Relaxed structures from a DFT study of these cases:
- Si(NCO)4 adsorbed on a full inhibitor layer of aniline (bound by aniline → C6H6N* + ½ H2; 2.6 per nm²) on bare Mo(110)
- the reaction Si(NCO)4 → Si(NCO)3* + NCO* at a full inhibitor layer of aniline (bound by aniline → C6H6N* + ½ H2; 2.6 per nm²) on bare Mo(110)
- the reaction [C6H5N]H* + Si(NCO)4 → [C6H5N]Si(NCO)3* + HNCO at a full inhibitor layer of aniline (bound by aniline → C6H6N* + ½ H2; 2.6 per nm²) on bare Mo(110)
- Si(NCO)4 adsorbed on a full inhibitor layer of aniline (bound by aniline → C6H6N* + ½ H2; 2.6 per nm²), less one molecule per cell, on bare Mo(110)
- the reaction Si(NCO)4 → Si(NCO)3* + NCO* at a full inhibitor layer of aniline (bound by aniline → C6H6N* + ½ H2; 2.6 per nm²), less one molecule per cell, on bare Mo(110)

They can include metastable forms and reference structures, such as a clean host or a free molecule. Learned potentials proposed many of the starting structures, and made any amorphous part.

A slab (C28H24Mo88N8O4Si), relaxed in r2SCAN+rVV10 with the first 44 atoms held:
153
Lattice="12.9631 0 0 -6.1003 11.8623 0 0 0 30" pbc="T T F"
Mo 6.482 0 6
Mo 9.15 0.539 6
Mo 11.819 1.078 6
Mo 1.525 1.618 6
Mo 4.194 2.157 6
Mo 6.863 2.696 6
Mo 9.532 3.235 6
Mo -0.762 3.774 6
Mo 1.906 4.314 6
Mo 4.575 4.853 6
Mo 7.244 5.392 6
Mo -3.05 5.931 6
Mo -0.381 6.47 6
Mo 2.288 7.01 6
Mo 4.957 7.549 6
Mo 7.625 8.088 6
Mo -2.669 8.627 6
Mo 0 9.166 6
Mo 2.669 9.706 6
Mo 5.338 10.245 6
Mo -4.957 10.784 6
Mo -2.288 11.323 6
Mo 0 0 8.223
Mo 2.669 0.539 8.223
Mo 5.338 1.078 8.223
Mo 8.007 1.618 8.223
Mo 10.676 2.157 8.223
Mo 0.381 2.696 8.223
Mo 3.05 3.235 8.223
Mo 5.719 3.774 8.223
Mo 8.388 4.314 8.223
Mo -1.906 4.853 8.223
Mo 0.763 5.392 8.223
Mo 3.431 5.931 8.223
Mo 6.1 6.47 8.223
Mo 8.769 7.01 8.223
Mo -1.525 7.549 8.223
Mo 1.144 8.088 8.223
Mo 3.813 8.627 8.223
Mo 6.482 9.166 8.223
Mo -3.813 9.706 8.223
Mo -1.144 10.245 8.223
Mo 1.525 10.784 8.223
Mo 4.194 11.323 8.223
Mo 11.821 1.064 10.439
Mo 1.515 1.598 10.377
Mo 6.866 2.681 10.44
Mo 9.536 3.233 10.44
Mo 4.588 4.856 10.429
Mo 2.29 6.996 10.438
Mo 4.947 7.53 10.377
Mo -2.665 8.612 10.44
Mo 0.005 9.165 10.44
Mo -4.944 10.786 10.43
Mo 6.474 0.043 10.464
Mo 9.174 0.54 10.517
Mo 4.187 2.155 10.476
Mo -0.791 3.8 10.457
Mo 1.916 4.309 10.471
Mo 7.233 5.408 10.456
Mo -3.058 5.975 10.463
Mo -0.358 6.471 10.515
Mo 7.618 8.087 10.476
Mo 2.641 9.731 10.458
Mo 5.348 10.241 10.473
Mo -2.299 11.339 10.457
Mo 0.495 2.656 12.54
Mo 8.462 4.293 12.535
Mo 3.929 8.588 12.545
Mo -1.071 10.226 12.535
Mo 2.71 0.548 12.608
Mo 3.029 3.252 12.571
Mo 5.64 3.764 12.632
Mo -1.856 4.832 12.604
Mo 3.437 5.922 12.637
Mo 6.142 6.48 12.605
Mo 6.461 9.185 12.576
Mo -3.892 9.692 12.633
Mo 1.576 10.764 12.605
Mo -6.093 11.852 12.643
Mo 7.983 1.696 12.744
Mo 10.756 2.136 12.713
Mo -1.548 7.627 12.742
Mo 1.225 8.068 12.712
Mo 5.332 1.03 12.788
Mo 0.709 5.444 12.754
Mo 8.763 6.96 12.791
Mo 4.139 11.376 12.759
N 7.357 5.889 14.333
N -2.174 11.811 14.333
N -0.696 4.612 14.388
N 2.732 10.542 14.395
C 7.076 4.471 14.49
C -2.453 10.392 14.48
C -0.629 3.188 14.565
C 2.798 9.116 14.564
C 0.788 1.15 14.724
C 0.69 2.605 14.708
C 8.164 3.524 14.694
C 4.216 7.08 14.709
C 4.12 8.537 14.71
C -1.364 9.445 14.691
C 11.286 0.941 14.798
C 6.558 1.632 14.845
C 5.47 2.604 14.806
C 5.741 4.02 14.8
C 1.751 6.869 14.798
C -2.971 7.559 14.846
C -4.057 8.53 14.816
C -3.786 9.943 14.8
C 12.601 0.315 14.867
C 7.915 2.12 14.941
C 11.158 2.386 14.854
C 3.067 6.242 14.858
C -1.614 8.043 14.94
C 1.623 8.314 14.854
H 5.173 6.689 15.037
H 1.741 0.758 15.067
H 9.094 3.953 15.051
H -0.438 9.876 15.055
H 3.983 0.4 15.248
H 4.503 2.321 15.213
H 1.48 3.198 15.166
H 5.019 4.7 15.224
H -0.905 5.124 15.244
H 7.386 6.358 15.24
H 4.894 9.123 15.202
H 10.484 0.376 15.267
H 6.363 0.673 15.314
H 0.946 6.304 15.26
H -3.165 6.6 15.318
H 7.953 8.251 15.255
H -4.488 10.623 15.257
H 2.513 11.054 15.25
H 10.362 2.828 15.437
H 3.154 5.305 15.396
H 0.825 8.753 15.437
H 6.585 11.242 15.413
H 8.622 1.569 15.552
H -0.91 7.492 15.554
O 6.567 6.65 17.359
O 4.735 0.484 17.511
O 0.065 4.857 17.462
C 1.166 4.515 17.617
N 2.299 4.125 17.727
C 5.653 6.028 17.729
C 4.628 1.575 17.908
N 4.69 5.435 18.12
N 4.569 2.693 18.341
Si 3.739 4.137 18.608
N 3.381 4.3 20.245
C 3.61 4.226 21.421
O 3.778 4.174 22.57

A slab (C28H24Mo88N8O4Si), relaxed in r2SCAN+rVV10 with the first 44 atoms held:
153
Lattice="12.9631 0 0 -6.1003 11.8623 0 0 0 30" pbc="T T F"
Mo 6.482 0 6
Mo 9.15 0.539 6
Mo 11.819 1.078 6
Mo 1.525 1.618 6
Mo 4.194 2.157 6
Mo 6.863 2.696 6
Mo 9.532 3.235 6
Mo -0.762 3.774 6
Mo 1.906 4.314 6
Mo 4.575 4.853 6
Mo 7.244 5.392 6
Mo -3.05 5.931 6
Mo -0.381 6.47 6
Mo 2.288 7.01 6
Mo 4.957 7.549 6
Mo 7.625 8.088 6
Mo -2.669 8.627 6
Mo 0 9.166 6
Mo 2.669 9.706 6
Mo 5.338 10.245 6
Mo -4.957 10.784 6
Mo -2.288 11.323 6
Mo 0 0 8.223
Mo 2.669 0.539 8.223
Mo 5.338 1.078 8.223
Mo 8.007 1.618 8.223
Mo 10.676 2.157 8.223
Mo 0.381 2.696 8.223
Mo 3.05 3.235 8.223
Mo 5.719 3.774 8.223
Mo 8.388 4.314 8.223
Mo -1.906 4.853 8.223
Mo 0.763 5.392 8.223
Mo 3.431 5.931 8.223
Mo 6.1 6.47 8.223
Mo 8.769 7.01 8.223
Mo -1.525 7.549 8.223
Mo 1.144 8.088 8.223
Mo 3.813 8.627 8.223
Mo 6.482 9.166 8.223
Mo -3.813 9.706 8.223
Mo -1.144 10.245 8.223
Mo 1.525 10.784 8.223
Mo 4.194 11.323 8.223
Mo 11.821 1.064 10.44
Mo 1.516 1.598 10.378
Mo 6.866 2.681 10.441
Mo 9.536 3.233 10.44
Mo 4.588 4.857 10.43
Mo 2.289 6.997 10.439
Mo 4.947 7.53 10.378
Mo -2.665 8.613 10.44
Mo 0.005 9.165 10.438
Mo -4.944 10.788 10.43
Mo 6.475 0.043 10.464
Mo 9.173 0.539 10.517
Mo 4.187 2.156 10.477
Mo -0.792 3.8 10.456
Mo 1.915 4.309 10.471
Mo 7.233 5.408 10.458
Mo -3.058 5.974 10.464
Mo -0.359 6.47 10.515
Mo 7.618 8.087 10.476
Mo 2.641 9.731 10.458
Mo 5.347 10.241 10.473
Mo -2.299 11.34 10.458
Mo 0.496 2.657 12.543
Mo 8.461 4.295 12.535
Mo 3.931 8.587 12.55
Mo -1.069 10.225 12.535
Mo 2.71 0.549 12.609
Mo 3.029 3.252 12.574
Mo 5.639 3.765 12.634
Mo -1.858 4.832 12.605
Mo 3.433 5.921 12.638
Mo 6.144 6.481 12.609
Mo 6.464 9.184 12.575
Mo -3.889 9.696 12.632
Mo 1.574 10.763 12.603
Mo -6.095 11.854 12.643
Mo 7.982 1.698 12.745
Mo 10.755 2.136 12.713
Mo -1.549 7.628 12.741
Mo 1.222 8.068 12.707
Mo 5.331 1.031 12.798
Mo 0.705 5.443 12.753
Mo 8.763 6.961 12.793
Mo 4.139 11.375 12.757
N 7.36 5.887 14.337
N -2.177 11.825 14.341
N -0.705 4.61 14.39
N 2.734 10.545 14.388
C 7.078 4.467 14.484
C -2.454 10.405 14.482
C -0.639 3.185 14.561
C 2.793 9.12 14.569
C 0.78 1.151 14.723
C 0.683 2.606 14.707
C 8.165 3.517 14.691
C 4.207 7.076 14.694
C 4.113 8.535 14.714
C -1.364 9.46 14.695
C 11.279 0.938 14.798
C 5.472 2.604 14.815
C 5.744 4.019 14.801
C 1.743 6.868 14.782
C -2.968 7.568 14.845
C -4.055 8.538 14.815
C -3.787 9.951 14.799
C 12.595 0.314 14.868
C 6.557 1.631 14.851
C 7.914 2.116 14.942
C 11.15 2.383 14.854
C 3.057 6.235 14.852
C -1.611 8.056 14.939
C 1.615 8.314 14.85
H 9.095 3.946 15.048
H 5.164 6.68 15.016
H 1.732 0.76 15.069
H -0.44 9.896 15.06
H 4.514 2.327 15.247
H 1.455 3.199 15.197
H -0.921 5.118 15.247
H 0.929 6.297 15.222
H 7.386 6.354 15.245
H 4.895 9.12 15.198
H 2.489 11.065 15.229
H 3.948 0.426 15.253
H 10.477 0.371 15.265
H 6.364 0.675 15.326
H 5.037 4.698 15.253
H -3.158 6.61 15.319
H 7.955 8.257 15.251
H -4.493 10.628 15.254
H 10.354 2.823 15.439
H 3.144 5.311 15.416
H 0.796 8.753 15.4
H 6.582 11.241 15.413
H 8.617 1.564 15.557
H -0.91 7.501 15.551
O 6.514 7.351 17.214
O 1.509 10.704 17.283
O -0.418 5.508 17.484
C 5.458 7.117 17.651
C 0.645 5.829 17.837
C 1.971 9.744 17.761
N 4.392 6.811 18.104
N 1.757 6.099 18.198
N 2.466 8.796 18.295
Si 2.887 7.23 18.738
N 2.959 7.193 20.421
C 3.127 6.614 21.46
O 3.279 6.106 22.496

A slab (C28H24Mo88N8O4Si), relaxed in r2SCAN+rVV10 with the first 44 atoms held:
153
Lattice="12.9631 0 0 -6.1003 11.8623 0 0 0 30" pbc="T T F"
Mo 6.482 0 6
Mo 9.15 0.539 6
Mo 11.819 1.078 6
Mo 1.525 1.618 6
Mo 4.194 2.157 6
Mo 6.863 2.696 6
Mo 9.532 3.235 6
Mo -0.762 3.774 6
Mo 1.906 4.314 6
Mo 4.575 4.853 6
Mo 7.244 5.392 6
Mo -3.05 5.931 6
Mo -0.381 6.47 6
Mo 2.288 7.01 6
Mo 4.957 7.549 6
Mo 7.625 8.088 6
Mo -2.669 8.627 6
Mo 0 9.166 6
Mo 2.669 9.706 6
Mo 5.338 10.245 6
Mo -4.957 10.784 6
Mo -2.288 11.323 6
Mo 0 0 8.223
Mo 2.669 0.539 8.223
Mo 5.338 1.078 8.223
Mo 8.007 1.618 8.223
Mo 10.676 2.157 8.223
Mo 0.381 2.696 8.223
Mo 3.05 3.235 8.223
Mo 5.719 3.774 8.223
Mo 8.388 4.314 8.223
Mo -1.906 4.853 8.223
Mo 0.763 5.392 8.223
Mo 3.431 5.931 8.223
Mo 6.1 6.47 8.223
Mo 8.769 7.01 8.223
Mo -1.525 7.549 8.223
Mo 1.144 8.088 8.223
Mo 3.813 8.627 8.223
Mo 6.482 9.166 8.223
Mo -3.813 9.706 8.223
Mo -1.144 10.245 8.223
Mo 1.525 10.784 8.223
Mo 4.194 11.323 8.223
Mo 1.513 1.596 10.376
Mo 6.865 2.687 10.448
Mo 9.53 3.218 10.435
Mo -0.785 3.796 10.448
Mo 4.608 4.869 10.442
Mo 9.9 5.935 10.436
Mo 2.302 6.99 10.437
Mo 4.976 7.557 10.42
Mo -2.662 8.611 10.418
Mo 0.011 9.159 10.418
Mo 2.641 9.733 10.449
Mo -4.971 10.779 10.447
Mo 6.455 0.031 10.463
Mo 9.158 0.547 10.515
Mo 11.814 1.063 10.45
Mo 4.184 2.161 10.477
Mo 1.931 4.313 10.469
Mo 7.243 5.395 10.471
Mo -0.344 6.452 10.472
Mo 7.628 8.068 10.479
Mo 5.326 10.276 10.457
Mo -2.308 11.336 10.458
Mo 0.489 2.685 12.531
Mo 3.856 8.626 12.544
Mo 2.673 0.555 12.594
Mo 3.02 3.277 12.567
Mo 5.63 3.753 12.639
Mo 8.418 4.316 12.591
Mo -1.855 4.825 12.58
Mo 3.479 5.942 12.627
Mo -1.549 7.568 12.597
Mo -3.837 9.702 12.64
Mo -1.075 10.2 12.583
Mo 1.541 10.78 12.599
Mo -0.006 0.052 12.681
Mo 7.969 1.667 12.737
Mo 10.747 2.154 12.708
Mo 8.89 6.978 12.682
Mo 1.178 8.077 12.676
Mo 6.467 9.245 12.683
Mo 5.287 1.041 12.804
Mo 0.724 5.471 12.782
Mo 6.135 6.512 12.79
Mo 4.098 11.36 12.756
N 7.516 5.605 14.245
N 3.853 0.103 14.345
N 6.396 7.912 14.314
N -0.737 4.665 14.38
N 2.642 10.528 14.401
C -0.637 3.246 14.544
C 7.131 4.256 14.523
C 2.596 9.095 14.535
C -2.406 10.542 14.504
C 0.711 2.732 14.701
C 8.182 3.289 14.719
C 3.833 8.431 14.741
C 6.515 9.099 14.718
C 11.37 0.969 14.787
C 0.858 1.298 14.778
C 11.175 2.406 14.845
C 5.448 2.514 14.825
C 5.769 3.918 14.813
C 1.436 6.916 14.782
C -2.641 7.67 14.755
C -1.361 8.302 14.8
C 1.404 8.37 14.817
C -3.796 8.522 14.786
C -1.234 9.752 14.769
C -3.69 9.954 14.803
C 12.711 0.435 14.892
C 6.497 1.504 14.857
C 2.709 6.208 14.871
C 3.89 6.989 14.857
C 7.88 1.91 14.952
H 1.815 0.926 15.121
H 9.12 3.698 15.058
H 7.822 6.114 15.072
H 10.592 0.35 15.231
H 3.816 0.585 15.246
H 1.455 3.372 15.17
H -0.991 5.166 15.233
H -2.718 6.7 15.239
H 8.294 8.086 15.232
H 4.564 9.055 15.211
H 6.256 0.544 15.301
H 4.488 2.279 15.272
H 5.112 4.63 15.291
H 0.612 6.429 15.291
H 4.782 6.575 15.307
H -0.425 10.251 15.292
H -4.46 10.561 15.252
H 2.407 11.023 15.261
H 2.733 5.251 15.381
H -0.636 7.733 15.351
H 0.67 8.893 15.393
H 6.741 11.347 15.376
H 8.574 1.311 15.53
H 10.404 2.8 15.493
O 6.545 9.493 16.026
O 8.607 5.508 17.47
C 7.807 6.355 17.51
N 6.935 7.18 17.535
Si 6.454 8.8 17.5
O 2.698 9.722 17.698
C 3.777 9.315 17.853
N 4.872 8.871 18.085
C -4.652 10.587 18.337
O -3.839 11.414 18.264
N 7.474 9.73 18.488

A slab (C28H24Mo88N8O4Si), relaxed in r2SCAN+rVV10 with the first 44 atoms held:
153
Lattice="12.9631 0 0 -6.1003 11.8623 0 0 0 30" pbc="T T F"
Mo 6.482 0 6
Mo 9.15 0.539 6
Mo 11.819 1.078 6
Mo 1.525 1.618 6
Mo 4.194 2.157 6
Mo 6.863 2.696 6
Mo 9.532 3.235 6
Mo -0.762 3.774 6
Mo 1.906 4.314 6
Mo 4.575 4.853 6
Mo 7.244 5.392 6
Mo -3.05 5.931 6
Mo -0.381 6.47 6
Mo 2.288 7.01 6
Mo 4.957 7.549 6
Mo 7.625 8.088 6
Mo -2.669 8.627 6
Mo 0 9.166 6
Mo 2.669 9.706 6
Mo 5.338 10.245 6
Mo -4.957 10.784 6
Mo -2.288 11.323 6
Mo 0 0 8.223
Mo 2.669 0.539 8.223
Mo 5.338 1.078 8.223
Mo 8.007 1.618 8.223
Mo 10.676 2.157 8.223
Mo 0.381 2.696 8.223
Mo 3.05 3.235 8.223
Mo 5.719 3.774 8.223
Mo 8.388 4.314 8.223
Mo -1.906 4.853 8.223
Mo 0.763 5.392 8.223
Mo 3.431 5.931 8.223
Mo 6.1 6.47 8.223
Mo 8.769 7.01 8.223
Mo -1.525 7.549 8.223
Mo 1.144 8.088 8.223
Mo 3.813 8.627 8.223
Mo 6.482 9.166 8.223
Mo -3.813 9.706 8.223
Mo -1.144 10.245 8.223
Mo 1.525 10.784 8.223
Mo 4.194 11.323 8.223
Mo 1.513 1.595 10.377
Mo 6.866 2.687 10.447
Mo 9.529 3.218 10.438
Mo -0.785 3.795 10.448
Mo 4.608 4.868 10.439
Mo 9.899 5.937 10.438
Mo 2.301 6.989 10.439
Mo 4.975 7.557 10.421
Mo -2.663 8.61 10.421
Mo 0.01 9.158 10.417
Mo 2.64 9.733 10.449
Mo -4.97 10.78 10.445
Mo 6.455 0.032 10.464
Mo 9.157 0.546 10.515
Mo 11.813 1.064 10.45
Mo 4.184 2.16 10.477
Mo 1.931 4.311 10.468
Mo 7.243 5.395 10.472
Mo -0.343 6.452 10.471
Mo 7.627 8.069 10.479
Mo 5.324 10.277 10.456
Mo -2.308 11.335 10.458
Mo 0.489 2.685 12.534
Mo 3.853 8.626 12.545
Mo 2.672 0.554 12.595
Mo 3.023 3.275 12.565
Mo 5.633 3.753 12.635
Mo 8.417 4.318 12.594
Mo -1.853 4.826 12.579
Mo 3.476 5.939 12.624
Mo -1.548 7.568 12.601
Mo -3.84 9.7 12.64
Mo -1.075 10.2 12.58
Mo 1.539 10.781 12.6
Mo -0.009 0.053 12.679
Mo 7.969 1.666 12.739
Mo 10.744 2.151 12.708
Mo 8.894 6.974 12.693
Mo 1.175 8.078 12.678
Mo 6.468 9.253 12.677
Mo 5.286 1.042 12.804
Mo 0.725 5.471 12.784
Mo 6.133 6.507 12.785
Mo 4.097 11.359 12.756
N 3.853 0.104 14.346
N 7.515 5.617 14.259
N 6.381 7.916 14.287
N -0.74 4.663 14.384
N 2.642 10.527 14.402
C -0.642 3.243 14.546
C 7.128 4.266 14.525
C 2.594 9.095 14.538
C -2.408 10.543 14.504
C 0.705 2.728 14.703
C 8.177 3.297 14.724
C 3.829 8.428 14.739
C 6.52 9.093 14.712
C 11.365 0.965 14.787
C 0.852 1.293 14.776
C 11.171 2.403 14.845
C 5.445 2.52 14.824
C 5.764 3.923 14.806
C 1.428 6.916 14.785
C 3.883 6.984 14.845
C -2.648 7.67 14.75
C -1.366 8.302 14.798
C 1.401 8.371 14.82
C -3.802 8.523 14.782
C -1.235 9.752 14.764
C -3.693 9.955 14.802
C 12.704 0.428 14.892
C 6.494 1.51 14.859
C 2.699 6.205 14.869
C 7.877 1.916 14.952
H 1.81 0.92 15.116
H 9.119 3.705 15.055
H 7.776 6.132 15.1
H 10.585 0.347 15.229
H 3.816 0.585 15.248
H 1.45 3.366 15.173
H -0.992 5.165 15.236
H -2.726 6.702 15.24
H 8.295 8.086 15.242
H 4.563 9.05 15.209
H 6.252 0.551 15.303
H 4.485 2.285 15.269
H 5.1 4.632 15.279
H 0.603 6.43 15.293
H 4.777 6.566 15.287
H -0.432 10.251 15.296
H -4.462 10.561 15.255
H 2.411 11.024 15.263
H 2.723 5.249 15.38
H -0.645 7.734 15.356
H 0.665 8.896 15.392
H 6.733 11.341 15.377
H 8.57 1.317 15.532
H 10.396 2.794 15.49
O 6.546 9.46 16.031
N 6.803 7.01 17.284
Si 6.459 8.66 17.451
C 6.584 5.893 17.682
O 2.764 9.752 17.716
C 3.833 9.321 17.88
O 6.422 4.792 18.015
N 4.92 8.864 18.127
C -4.373 10.075 18.377
O -3.428 10.753 18.369
N 7.612 9.373 18.463

A slab (C28H24Mo88N8O4Si), relaxed in r2SCAN+rVV10 with the first 44 atoms held:
153
Lattice="12.9631 0 0 -6.1003 11.8623 0 0 0 30" pbc="T T F"
Mo 6.482 0 6
Mo 9.15 0.539 6
Mo 11.819 1.078 6
Mo 1.525 1.618 6
Mo 4.194 2.157 6
Mo 6.863 2.696 6
Mo 9.532 3.235 6
Mo -0.762 3.774 6
Mo 1.906 4.314 6
Mo 4.575 4.853 6
Mo 7.244 5.392 6
Mo -3.05 5.931 6
Mo -0.381 6.47 6
Mo 2.288 7.01 6
Mo 4.957 7.549 6
Mo 7.625 8.088 6
Mo -2.669 8.627 6
Mo 0 9.166 6
Mo 2.669 9.706 6
Mo 5.338 10.245 6
Mo -4.957 10.784 6
Mo -2.288 11.323 6
Mo 0 0 8.223
Mo 2.669 0.539 8.223
Mo 5.338 1.078 8.223
Mo 8.007 1.618 8.223
Mo 10.676 2.157 8.223
Mo 0.381 2.696 8.223
Mo 3.05 3.235 8.223
Mo 5.719 3.774 8.223
Mo 8.388 4.314 8.223
Mo -1.906 4.853 8.223
Mo 0.763 5.392 8.223
Mo 3.431 5.931 8.223
Mo 6.1 6.47 8.223
Mo 8.769 7.01 8.223
Mo -1.525 7.549 8.223
Mo 1.144 8.088 8.223
Mo 3.813 8.627 8.223
Mo 6.482 9.166 8.223
Mo -3.813 9.706 8.223
Mo -1.144 10.245 8.223
Mo 1.525 10.784 8.223
Mo 4.194 11.323 8.223
Mo 1.493 1.619 10.404
Mo 6.864 2.678 10.435
Mo 9.526 3.226 10.44
Mo 4.596 4.855 10.422
Mo 2.306 7.002 10.412
Mo 4.956 7.531 10.378
Mo -2.662 8.609 10.439
Mo 0.003 9.164 10.432
Mo 2.64 9.727 10.445
Mo -4.942 10.797 10.436
Mo 6.467 0.041 10.457
Mo 9.168 0.537 10.513
Mo 11.814 1.083 10.461
Mo 4.172 2.15 10.474
Mo -0.79 3.785 10.477
Mo 1.906 4.311 10.47
Mo 7.238 5.406 10.459
Mo -3.03 5.959 10.489
Mo -0.351 6.479 10.477
Mo 7.628 8.083 10.478
Mo 5.351 10.246 10.474
Mo -2.307 11.34 10.457
Mo 8.443 4.296 12.535
Mo 3.942 8.59 12.54
Mo -1.078 10.216 12.53
Mo -0.006 0.015 12.636
Mo 2.692 0.562 12.645
Mo 3.024 3.231 12.561
Mo 5.644 3.743 12.619
Mo -1.829 4.853 12.587
Mo 0.759 5.446 12.609
Mo 3.479 5.921 12.64
Mo 6.147 6.464 12.62
Mo 6.473 9.176 12.58
Mo -3.883 9.692 12.629
Mo 1.562 10.752 12.599
Mo 7.979 1.684 12.739
Mo 10.733 2.138 12.717
Mo 0.472 2.716 12.689
Mo 1.247 8.071 12.674
Mo 4.104 11.335 12.745
Mo 5.316 1.022 12.788
Mo 8.779 6.95 12.786
Mo -1.529 7.595 12.753
N 7.389 5.82 14.314
N -2.159 11.798 14.34
N 2.663 10.468 14.395
C 7.099 4.4 14.466
C 2.752 9.037 14.538
C -2.428 10.375 14.477
C 11.33 0.766 14.631
C 0.788 1.121 14.647
C 8.172 3.419 14.653
C 1.78 6.749 14.666
C 4.088 8.494 14.718
C -1.341 9.427 14.697
C 12.66 0.19 14.794
C 6.518 1.58 14.836
C 5.456 2.575 14.807
C 5.763 3.978 14.791
C 3.111 6.177 14.844
C 4.232 7.049 14.772
C -2.956 7.549 14.835
C 1.59 8.194 14.798
C -4.042 8.52 14.814
C -3.764 9.93 14.794
C 7.882 2.033 14.927
C 0.569 2.56 14.901
C -1.601 8.031 14.941
H 10.536 0.109 15.001
H 1.77 0.779 14.971
C 11.107 2.192 14.958
H 9.12 3.802 15.005
H 0.959 6.129 15.044
H -0.406 9.848 15.053
H 7.475 6.263 15.232
H 5.182 6.691 15.155
H 4.826 9.116 15.22
H 3.973 0.395 15.254
H 6.307 0.63 15.314
H 4.501 2.321 15.252
H 1.424 3.102 15.284
H 5.081 4.674 15.254
H -3.139 6.59 15.304
H 7.977 8.237 15.269
H -4.452 10.614 15.267
H 2.476 10.963 15.268
C -0.724 2.986 15.376
H 3.192 5.238 15.379
H 0.798 8.583 15.421
H 6.665 11.166 15.412
H 10.21 2.402 15.524
H -0.907 7.444 15.526
H 8.564 1.468 15.552
N -0.895 4.045 16.174
H 10.603 4.328 16.774
O 3.176 2.258 17.293
N 9.666 4.503 17.312
C 8.843 5.37 17.283
O 7.972 6.17 17.296
C 2.412 3.138 17.416
N 1.682 4.084 17.517
Si 0.026 4.562 17.476
N 0.009 6.265 17.538
C 0.431 7.332 17.884
O 0.792 8.405 18.169
N -0.607 3.992 18.947
C -1.557 3.885 19.678
O 10.539 3.747 20.441

A slab (C27H23Mo88N7O3Si), relaxed in r2SCAN+rVV10 with the first 44 atoms held:
149
Lattice="12.9631 0 0 -6.1003 11.8623 0 0 0 30" pbc="T T F"
Mo 6.482 0 6
Mo 9.15 0.539 6
Mo 11.819 1.078 6
Mo 1.525 1.618 6
Mo 4.194 2.157 6
Mo 6.863 2.696 6
Mo 9.532 3.235 6
Mo -0.762 3.774 6
Mo 1.906 4.314 6
Mo 4.575 4.853 6
Mo 7.244 5.392 6
Mo -3.05 5.931 6
Mo -0.381 6.47 6
Mo 2.288 7.01 6
Mo 4.957 7.549 6
Mo 7.625 8.088 6
Mo -2.669 8.627 6
Mo 0 9.166 6
Mo 2.669 9.706 6
Mo 5.338 10.245 6
Mo -4.957 10.784 6
Mo -2.288 11.323 6
Mo 0 0 8.223
Mo 2.669 0.539 8.223
Mo 5.338 1.078 8.223
Mo 8.007 1.618 8.223
Mo 10.676 2.157 8.223
Mo 0.381 2.696 8.223
Mo 3.05 3.235 8.223
Mo 5.719 3.774 8.223
Mo 8.388 4.314 8.223
Mo -1.906 4.853 8.223
Mo 0.763 5.392 8.223
Mo 3.431 5.931 8.223
Mo 6.1 6.47 8.223
Mo 8.769 7.01 8.223
Mo -1.525 7.549 8.223
Mo 1.144 8.088 8.223
Mo 3.813 8.627 8.223
Mo 6.482 9.166 8.223
Mo -3.813 9.706 8.223
Mo -1.144 10.245 8.223
Mo 1.525 10.784 8.223
Mo 4.194 11.323 8.223
Mo 11.82 1.075 10.436
Mo 1.503 1.607 10.389
Mo 6.871 2.683 10.439
Mo 4.599 4.86 10.42
Mo 2.302 6.998 10.41
Mo 4.952 7.536 10.376
Mo -2.668 8.605 10.44
Mo 0.002 9.159 10.428
Mo 2.635 9.726 10.443
Mo -4.945 10.795 10.432
Mo 6.468 0.041 10.452
Mo 9.163 0.535 10.502
Mo 4.181 2.157 10.468
Mo 9.548 3.246 10.465
Mo -0.789 3.79 10.472
Mo 1.91 4.303 10.468
Mo 7.241 5.41 10.461
Mo -3.043 5.963 10.496
Mo -0.37 6.455 10.502
Mo 7.626 8.087 10.477
Mo 5.351 10.246 10.474
Mo -2.305 11.34 10.451
Mo 8.459 4.302 12.547
Mo 3.933 8.589 12.546
Mo -1.079 10.225 12.519
Mo 2.696 0.566 12.609
Mo 0.484 2.692 12.635
Mo 3.037 3.245 12.557
Mo 5.646 3.762 12.616
Mo 0.774 5.456 12.616
Mo 3.479 5.927 12.633
Mo 6.148 6.478 12.614
Mo 6.477 9.18 12.576
Mo -3.884 9.715 12.624
Mo 1.546 10.762 12.595
Mo 12.946 0.017 12.666
Mo 7.964 1.683 12.746
Mo 10.73 2.125 12.671
Mo -1.55 7.586 12.736
Mo 1.238 8.075 12.674
Mo 4.108 11.314 12.719
Mo 5.311 1.032 12.788
Mo -1.788 4.83 12.818
Mo 8.769 6.957 12.781
N 3.915 0.007 14.334
N 7.382 5.848 14.322
N 2.654 10.473 14.382
C 7.083 4.427 14.471
C 2.739 9.043 14.536
C -2.437 10.448 14.475
C 11.322 0.656 14.645
C -1.002 3.064 14.668
C 8.147 3.434 14.667
C 1.755 6.764 14.672
C 4.072 8.496 14.719
C -1.35 9.509 14.695
C 12.697 0.24 14.845
C 0.732 1.265 14.753
C 6.459 1.613 14.842
C 10.951 2.048 14.814
C 5.41 2.621 14.798
C 0.406 2.687 14.788
C 5.739 4.021 14.786
C 3.083 6.183 14.84
C 4.21 7.049 14.764
C -2.97 7.631 14.804
C 1.573 8.209 14.802
C -4.057 8.599 14.809
C -3.772 10.003 14.791
C 7.828 2.048 14.933
N -1.396 4.413 14.922
C -1.612 8.107 14.909
H 9.104 3.81 15.013
H 0.931 6.153 15.046
H 4.484 11.802 15.013
H 1.73 1.016 15.099
H 5.157 6.688 15.149
H -0.415 9.926 15.057
H 3.924 0.471 15.246
H 4.439 2.382 15.223
H 5.062 4.724 15.241
H 7.397 6.309 15.233
H -3.164 6.666 15.248
H 7.955 8.311 15.249
H 4.813 9.111 15.226
H -4.461 10.7 15.238
H 6.237 0.666 15.321
H 1.063 3.363 15.331
H 2.493 10.98 15.252
H 10.088 2.305 15.406
H 3.163 5.243 15.377
H 0.779 8.604 15.421
H 6.775 11.215 15.44
H -0.923 7.531 15.508
H 8.494 1.459 15.553
Si -1.484 4.742 16.583
N 9.934 5.215 17.133
N -0.454 5.998 17.111
C 8.803 5.549 17.297
N -1.071 3.396 17.547
O 7.692 5.888 17.459
C 0.567 6.335 17.646
C -0.939 2.211 17.687
O 12.17 1.072 17.895
O 1.545 6.726 18.146
